Simulation summary

r²SCAN predicts that CsTaO3 in Cmcm has a calculated electronic band gap of 4.4 eV.

HSE06 with spin-orbit coupling predicts that LiBi$_{3}$O$_{4}$I$_{2}$ in Amm2 has an E$_{g}$ (HSE06+SOC) of 1.94 eV, a valence-band-edge spin splitting calculated with HSE06 of 9 meV, a CB-edge spin splitting Δ$_{c}$ from HSE06 of 282 meV, a CBM Rashba splitting coefficient calculated with HSE06 of 1.92 eV Å, a proportion of conduction band edge spin polarization along one axis, HSE06 hybrid functional of 83 % and an overall single-axis fraction of the CBM spin texture (HSE06) of 59 %.